[DFT-HSE06] Ga4AlBAs4Sb2 (space group Cm): formation energy = -0.3 eV per atom
[DFT-PBEsol] Heusler YAu2In (space group Fm-3m): formation energy = -0.7 eV per atom
[DFT (LDA)] Zr2TaFe (space group P4mm) (remark: doubtful: it includes the strain energy of another functional's geometry): formation energy = 0.0 eV per atom
[DFT-PBEsol] Y3LuN2Bi2 (space group Imma): formation energy = -1.4 eV per atom
[DFT-HSE06] PbSnS2 (space group C2/m) (remark: doubtful: it includes the strain energy of another functional's geometry): formation energy = -0.5 eV per atom
[DFT-PBEsol] Ni4Cu2Ag (space group Amm2): formation energy = 0.1 eV per atom
[DFT-PBEsol] CuNi3Sn2Sb (space group Cm): formation energy = -0.2 eV per atom
[DFT-PBEsol] In4P3As (space group P3m1): formation energy = -0.2 eV per atom
[MACE-MPA-0 (machine-learned potential)] MnCoPt4Ni8 (space group P-1): formation energy = -0.1 eV per atom
[PET-OMat-S (machine-learned potential)] Ag3PTe2S2 (space group Pc): formation energy = -0.1 eV per atom
[r2SCAN+D3(BJ)] OsOBrCl (space group C2/c): formation energy = -0.8 eV per atom
[r2SCAN+rVV10] NbAlC (space group P4/nmm): formation energy = -0.3 eV per atom
[PET-OMat-S (machine-learned potential)] ordered In0.5Ga0.5P (space group P3m1): formation energy = -0.3 eV per atom
[r2SCAN+D3(BJ)] CaMgP2Te6 (space group R3): formation energy = -0.5 eV per atom
[DFT-HSE06] MgSc7Rh2Ag6 (space group I4mm): formation energy = -0.5 eV per atom
[DFT-r2SCAN] RbK2OCl (space group P4/mbm): formation energy = -1.6 eV per atom
[DFT (LDA)] K2NH5 (space group Cm): formation energy = -0.4 eV per atom
[DFT-r2SCAN] yttrium scandate (space group Pmn21): formation energy = -3.7 eV per atom
[DFT-r2SCAN] InMnGaF6 (space group P312): formation energy = -2.6 eV per atom
[DFT-PBEsol] Cs2NbBr2I4 (space group C2/m): formation energy = -1.3 eV per atom
[DFT (LDA)] Ag2GeS3 (space group P21/c) (remark: doubtful: it includes the strain energy of another functional's geometry): formation energy = -0.2 eV per atom; vs experimental value: Ag2GeS3 (Cmc21): formation enthalpy = -198 kJ/mol (298 K, EMF)
[DFT-PBEsol] La3RhAg2In3 (space group P-62m): formation energy = -0.5 eV per atom
[vdW-DF-C09] hexagonal lutetium trihydride (remark: doubtful: it includes the strain energy of another functional's geometry): formation energy = -0.8 eV per atom
[DFT-HSE06] CaPtGa (space group P-6m2) (remark: doubtful: it includes the strain energy of another functional's geometry): formation energy = -0.9 eV per atom